Simulation summary

Formula; experiment; Method; Result
cubic SrTiO3; a = 3.9 Å (cubic perovskite, ceramic, 298 K, powder XRD); RPBE; a 3.972 Å
sapphire (Al2O3); static permittivity 9 (substrate ceramic, at 1 MHz); HSEsol; static dielectric constant κ 9.7